Simulation summary

* Ga$_4$Si$_3$GeO$_{14}$ (R$\bar{3}$m): r2SCAN meta-GGA strong optical absorption onset E$_{onset}$ at 10 μm⁻¹ 4.606 eV, reflectance at 589 nm 11.41 %, refractive index at a wavelength of 589 nm 2.020, extinction coefficient at 589 nm 0.000, refractive index at a wavelength of 193 nm 2.106, extinction coefficient at 193 nm 0.500
* cobalt(III) chloride (P$\bar{3}$1m): AK13 strong optical absorption onset E$_{onset}$ at 10 μm⁻¹ 1.969 eV, reflectance at 589 nm 23.69 %, refractive index at a wavelength of 589 nm 2.733, extinction coefficient at 589 nm 0.624, refractive index at a wavelength of 193 nm 0.072, extinction coefficient at 193 nm 0.435
* NaLi$_2$AcP$_2$ (P$\bar{3}$m1), +1.6% [0001] uniaxial strain: GGA-PBEsol strong optical absorption onset E$_{onset}$ at 10 μm⁻¹ 1.401 eV, reflectance at 589 nm 37.57 %, refractive index at a wavelength of 589 nm 3.604, extinction coefficient at 589 nm 1.376, refractive index at a wavelength of 193 nm 1.057, extinction coefficient at 193 nm 2.266
* TiSHBr (R3m), fixed TiSHCl cell: HSE06+D3 strong optical absorption onset E$_{onset}$ at 10 μm⁻¹ 2.376 eV, reflectance at 589 nm 29.18 %, refractive index at a wavelength of 589 nm 3.349, extinction coefficient at 589 nm 0.006, refractive index at a wavelength of 193 nm 1.520, extinction coefficient at 193 nm 2.135
* Hf$_2$ZrSiO$_8$ (P$\bar{4}$2m): HSE06 hybrid DFT strong optical absorption onset E$_{onset}$ at 10 μm⁻¹ 6.998 eV, reflectance at 589 nm 11.21 %, refractive index at a wavelength of 589 nm 2.007, extinction coefficient at 589 nm 0.000, refractive index at a wavelength of 193 nm 2.430
* Li$_8$WSe$_3$O$_{16}$ (P2): evGW0@PBEsol strong optical absorption onset E$_{onset}$ at 10 μm⁻¹ 5.991 eV, reflectance at 589 nm 8.269 %, refractive index at a wavelength of 589 nm 1.807, extinction coefficient at 589 nm 0.000, refractive index at a wavelength of 193 nm 2.216, extinction coefficient at 193 nm 0.355
* HgTe (P3221): DFT-LDA strong optical absorption onset E$_{onset}$ at 10 μm⁻¹ 1.414 eV, reflectance at 589 nm 55.79 %, refractive index at a wavelength of 589 nm 4.395, extinction coefficient at 589 nm 3.264, refractive index at a wavelength of 193 nm 1.190, extinction coefficient at 193 nm 1.808; vs experiment: HgTe (F-43m): refractive index 3.753 (at 589 nm)
* In$_4$GaB$_2$P$_7$ (Imm2), +3% equibiaxial strain in (010), other strain components zero: GGA-PBEsol strong optical absorption onset E$_{onset}$ at 10 μm⁻¹ 1.823 eV, reflectance at 589 nm 41.50 %, refractive index at a wavelength of 589 nm 4.430, extinction coefficient at 589 nm 0.896, refractive index at a wavelength of 193 nm 1.181, extinction coefficient at 193 nm 2.474
* CSe (Pnma), at 0.5 GPa: evGW0@PBEsol strong optical absorption onset E$_{onset}$ at 10 μm⁻¹ 5.379 eV, extinction coefficient at 589 nm 0.000
* potassium cyanide (Cc), at 2 GPa: mTASK strong optical absorption onset E$_{onset}$ at 10 μm⁻¹ 8.275 eV, reflectance at 589 nm 3.274 %, refractive index at a wavelength of 589 nm 1.442, extinction coefficient at 589 nm 0.000, refractive index at a wavelength of 193 nm 1.574, extinction coefficient at 193 nm 0.000; vs experiment: KCN (Fm-3m) at ambient pressure: refractive index 1.41 (single crystal, at 589 nm, 298 K)
* Ni2In-type strontium fluoride, at 12 GPa: B3LYP strong optical absorption onset E$_{onset}$ at 10 μm⁻¹ 10.52 eV, reflectance at 589 nm 4.519 %, refractive index at a wavelength of 589 nm 1.540, extinction coefficient at 589 nm 0.000, refractive index at a wavelength of 193 nm 1.609, extinction coefficient at 193 nm 0.000; vs experiment: SrF2 (C1, Fm-3m) at ambient pressure: refractive index 1.442 (at 589 nm)
* antimony trisulfide (R$\bar{3}$c): GGA-PBEsol (remark: doubtful: it relaxed to a cell whose proportions differ from the given one's by over 8%) strong optical absorption onset E$_{onset}$ at 10 μm⁻¹ 1.264 eV, reflectance at 589 nm 50.78 %, refractive index at a wavelength of 589 nm 4.662, extinction coefficient at 589 nm 2.415, refractive index at a wavelength of 193 nm 1.297, extinction coefficient at 193 nm 1.788; vs experiment: Sb2S3 (Pnma): refractive index 3.308 (at 1550 nm, crystalline state, ellipsometry)
* Sc$_2$VAsO$_8$ (Amm2), under biaxial strain of +2.25% in the (001) plane: rSCAN strong optical absorption onset E$_{onset}$ at 10 μm⁻¹ 4.178 eV, reflectance at 589 nm 12.35 %, refractive index at a wavelength of 589 nm 2.084, extinction coefficient at 589 nm 0.000, refractive index at a wavelength of 193 nm 2.072, extinction coefficient at 193 nm 1.038
* MgCdAgInS4 (Cm), +3.6% shear strain between [001] and [010]: GGA-PBEsol strong optical absorption onset E$_{onset}$ at 10 μm⁻¹ 2.808 eV, reflectance at 589 nm 21.14 %, refractive index at a wavelength of 589 nm 2.672, extinction coefficient at 589 nm 0.265, refractive index at a wavelength of 193 nm 2.322, extinction coefficient at 193 nm 1.652
* Hg$_5$S$_4$Te (I$\bar{4}$): TASK strong optical absorption onset E$_{onset}$ at 10 μm⁻¹ 1.858 eV, reflectance at 589 nm 25.42 %, refractive index at a wavelength of 589 nm 2.906, extinction coefficient at 589 nm 0.575, refractive index at a wavelength of 193 nm 2.024, extinction coefficient at 193 nm 0.811
* Ba$_2$HgMoO$_6$ (Fm$\bar{3}$m): HSE06 hybrid DFT strong optical absorption onset E$_{onset}$ at 10 μm⁻¹ 4.669 eV, reflectance at 589 nm 14.87 %, refractive index at a wavelength of 589 nm 2.255, extinction coefficient at 589 nm 0.000, refractive index at a wavelength of 193 nm 1.010, extinction coefficient at 193 nm 1.228
* LiBiO$_2$ (P4/nmm): MGGAC strong optical absorption onset E$_{onset}$ at 10 μm⁻¹ 1.562 eV, reflectance at 589 nm 21.79 %, refractive index at a wavelength of 589 nm 2.463, extinction coefficient at 589 nm 0.777, refractive index at a wavelength of 193 nm 2.213, extinction coefficient at 193 nm 1.276
* Cd3HgS4 (Amm2): mBJ strong optical absorption onset E$_{onset}$ at 10 μm⁻¹ 3.123 eV, reflectance at 589 nm 17.10 %, refractive index at a wavelength of 589 nm 2.410, extinction coefficient at 589 nm 0.028, refractive index at a wavelength of 193 nm 2.223, extinction coefficient at 193 nm 1.133
* Pb$_2$Li$_2$STeF$_2$ (P4mm), fixed Ba$_2$Li$_2$STeF$_2$ cell: B3LYP strong optical absorption onset E$_{onset}$ at 10 μm⁻¹ 3.478 eV, reflectance at 589 nm 19.99 %, refractive index at a wavelength of 589 nm 2.617, extinction coefficient at 589 nm 0.000, refractive index at a wavelength of 193 nm 1.393, extinction coefficient at 193 nm 1.786
* MnGaNO (Pca2$_1$): GGA-PBEsol (remark: not the ground state) strong optical absorption onset E$_{onset}$ at 10 μm⁻¹ 3.242 eV, reflectance at 589 nm 18.20 %, extinction coefficient at 589 nm 0.218, refractive index at a wavelength of 193 nm 2.146, extinction coefficient at 193 nm 1.248
* molybdenum trioxide-II (P2$_1$/m): rev-vdW-DF2 strong optical absorption onset E$_{onset}$ at 10 μm⁻¹ 2.921 eV, reflectance at 589 nm 23.38 %, refractive index at a wavelength of 589 nm 2.873, extinction coefficient at 589 nm 0.000, refractive index at a wavelength of 193 nm 1.832, extinction coefficient at 193 nm 0.951; vs experiment: MoO3 (Pnma): refractive index 2.3
* SnGeIn2O5 (P3m1): r2SCAN+rVV10 strong optical absorption onset E$_{onset}$ at 10 μm⁻¹ 1.129 eV, reflectance at 589 nm 25.95 %, refractive index at a wavelength of 589 nm 2.884, extinction coefficient at 589 nm 0.701, refractive index at a wavelength of 193 nm 1.290, extinction coefficient at 193 nm 1.510
* MgInF5 (Immm): MS0 strong optical absorption onset E$_{onset}$ at 10 μm⁻¹ 5.757 eV, reflectance at 589 nm 3.272 %, refractive index at a wavelength of 589 nm 1.442, extinction coefficient at 589 nm 0.000, refractive index at a wavelength of 193 nm 1.519, extinction coefficient at 193 nm 0.241
* NaF$_5$ (I4$_1$/amd), at 10 GPa: r2SCAN meta-GGA strong optical absorption onset E$_{onset}$ at 10 μm⁻¹ 1.229 eV, reflectance at 589 nm 78.46 %, refractive index at a wavelength of 589 nm 0.754, extinction coefficient at 589 nm 3.305, refractive index at a wavelength of 193 nm 0.610, extinction coefficient at 193 nm 0.150